Calculated properties

SnNiAu, film, in (001) orientation,, ~12 Å thick, outermost Sn replaced by Pb | PBEsol (remark: doubtful) | mean density of states in a window of roughly ±0.2 eV centred on E_F: 0.649 states/eV per atom